{"compound": "Si/Ti-terminated TiSi(210) with one Ti atom 0.8 Å below the surface replaced by Hf", "system": "unit-cell axes b < c < a", "method": "rev-vdW-DF2", "h_Hf above the clean-surface top atomic plane [Å]": -0.77, "deviation of the hafnium atom from the regular lattice position [Å]": 0.08, "minimum Hf–Si interatomic distance [Å]": 2.61, "minimum Hf–Ti interatomic distance [Å]": 3.18, "Bader charge on Hf [e]": 1.19, "largest atomic displacement in the host lattice [Å]": 0.09}